Computed values

double perovskite Sc2MnNiO6, couplings: orders, transition: Curie, tesla: 5 / r²SCAN+U fit to orders, Monte Carlo / Curie temperature by the fit to orders 21 K
inverse spinel NiFe2O4 (Imma), transition: Curie / r²SCAN+U fit to orders, Monte Carlo / Curie temperature by the fit to orders 714 K [expt.: NiFe2O4 (Fd-3m): Curie temperature 590 °C (ceramic, commercial ferrite with small cobalt ferrite addition)]